DFT results

compound & space group & case & method & result \\
\hline
BaTaNO2 & P4mm & - & GGA-PBEsol & frequency of the lowest Γ-point optical mode (negative values denote imaginary frequencies) 123.9 cm^-1 \\
SO2 & P21 & - & rVV10 & frequency of the lowest Γ-point optical mode (negative values denote imaginary frequencies) 64.18 cm^-1 \\
rhombohedral BeRb$_{2}$Cs$_{2}$AsP & R3m, no. 160 & +0.75% biaxial strain in the (0001) plane & r²SCAN+D3(BJ)-ATM & frequency of the lowest Γ-point optical mode (negative values denote imaginary frequencies) 31.79 cm^-1; average high-frequency dielectric constant 4.365; directionally averaged long-wavelength refractive index 2.089 \\
Sc3GeTe2 & P-3m1 & - & PET-OMAD-S (machine-learned potential) & frequency of the lowest Γ-point optical mode (negative values denote imaginary frequencies) 98.42 cm^-1 \\
monoclinic HgMg$_{3}$Te$_{4}$ & Pm, no. 6 & on the lattice of Cd3HgTe4 & r²SCAN & frequency of the lowest Γ-point optical mode (negative values denote imaginary frequencies) 26.65 cm^-1 \\
trigonal AuSbAs & P3m1, no. 156 & - & HSE & frequency of the lowest Γ-point optical mode (negative values denote imaginary frequencies) 81.78 cm^-1 \\
β-CuPd & - & -0.5% biaxial strain in the (111) plane & DFT-LDA & frequency of the lowest Γ-point optical mode (negative values denote imaginary frequencies) 227.8 cm^-1 \\
orthorhombic AlIr$_{2}$Mg$_{2}$ & Immm, no. 71 & - & MACE-MPA-0 (machine-learned potential) & frequency of the lowest Γ-point optical mode (negative values denote imaginary frequencies) 71.28 cm^-1 \\
trigonal AlScN$_{2}$ & P3m1, no. 156 & -2.25% uniaxial strain along [11-20] & r²SCAN & frequency of the lowest Γ-point optical mode (negative values denote imaginary frequencies) 199.6 cm^-1; directionally averaged lattice thermal conductivity κ$_{L}$ at 300 K 74.50 W m-1 K-1; in-plane (⊥ c) lattice thermal conductivity at 300 K 83.19 W m-1 K-1; c-axis κ$_{lat}$ at 300 K 57.10 W m-1 K-1; mean phonon thermal conductivity κ$_{ph}$ at 300 K, excluding phonon-isotope scattering 74.53 W m-1 K-1 \\
Y6Cu2AlIn3 & I4mm & - & PET-MAD-S 1.6 (machine-learned potential) & frequency of the lowest Γ-point optical mode (negative values denote imaginary frequencies) 58.20 cm^-1 \\
GaBrI2 & C2/m & at 4.5 GPa & HSE06+D3 & frequency of the lowest Γ-point optical mode (negative values denote imaginary frequencies) 25.04 cm^-1 \\
tetragonal InSb & P4/nmm, no. 129 & - & HSE06+D3(BJ) & frequency of the lowest Γ-point optical mode (negative values denote imaginary frequencies) 48.77 cm^-1 \\
tetragonal GaInCuAuTe$_{4}$ & I$\bar{4}$, no. 82 & - & GGA-PBEsol & frequency of the lowest Γ-point optical mode (negative values denote imaginary frequencies) 33.91 cm^-1 \\
orthorhombic Hg$_{2}$CdTe$_{3}$ & Cmc2$_{1}$, no. 36 & - & r²SCAN & frequency of the lowest Γ-point optical mode (negative values denote imaginary frequencies) 18.11 cm^-1 \\
trigonal PbSi$_{4}$C$_{4}$Sn & P3m1, no. 156 & - & PET-OMat-S (machine-learned potential) & frequency of the lowest Γ-point optical mode (negative values denote imaginary frequencies) 23.91 cm^-1 \\
cubic GaAg$_{3}$ & Pm$\bar{3}$m, no. 221 & -0.8% biaxial strain in the (111) plane & HSE & frequency of the lowest Γ-point optical mode (negative values denote imaginary frequencies) 84.99 cm^-1 \\
cubic Ti$_{4}$BN$_{3}$ & Pm$\bar{3}$m, no. 221 & - & GGA-PBEsol & frequency of the lowest Γ-point optical mode (negative values denote imaginary frequencies) 274.1 cm^-1 \\
tetragonal NbSr$_{2}$O$_{4}$ & I4/mmm, no. 139 & -1% uniaxial strain along [110] & MACE-MPA-0 (machine-learned potential) & frequency of the lowest Γ-point optical mode (negative values denote imaginary frequencies) 57.62 cm^-1 \\
Cd5S3Se2 & I-4m2 & -1% uniaxial strain along [001] & SevenNet-l3i5 (machine-learned potential) & frequency of the lowest Γ-point optical mode (negative values denote imaginary frequencies) 35.82 cm^-1 \\
rhombohedral AlB$_{3}$As$_{4}$ & R3m, no. 160 & at 10 GPa & GGA-PBEsol & frequency of the lowest Γ-point optical mode (negative values denote imaginary frequencies) 54.53 cm^-1 \\
tetragonal AgScCa$_{2}$O$_{4}$ & P4/mmm, no. 123 & - & GGA-PBEsol & frequency of the lowest Γ-point optical mode (negative values denote imaginary frequencies) -124.7 cm^-1; average high-frequency dielectric constant 4.638; directionally averaged long-wavelength refractive index 2.154; n$_{e}$ − n$_{o}$ 0.060 \\
double perovskite TaAlSr$_{2}$O$_{6}$ & Fm$\bar{3}$m, no. 225 & -2.4% uniaxial strain along [001] & BEEF-vdW & frequency of the lowest Γ-point optical mode (negative values denote imaginary frequencies) -45.65 cm^-1 \\
tetragonal ZnMg$_{2}$N$_{2}$ & I4/mmm, no. 139 & +1% uniaxial strain along [100] & GGA-PBEsol & frequency of the lowest Γ-point optical mode (negative values denote imaginary frequencies) 160.3 cm^-1; directionally averaged lattice thermal conductivity κ$_{L}$ at 300 K 15.76 W m-1 K-1; in-plane (⊥ c) lattice thermal conductivity at 300 K 14.33 W m-1 K-1; c-axis κ$_{lat}$ at 300 K 18.61 W m-1 K-1; mean phonon thermal conductivity κ$_{ph}$ at 300 K, excluding phonon-isotope scattering 16.74 W m-1 K-1 \\
orthorhombic Pd$_{2}$V & Immm, no. 71 & -1.6% uniaxial strain along [001] & GGA-PBEsol & frequency of the lowest Γ-point optical mode (negative values denote imaginary frequencies) 140.6 cm^-1 \\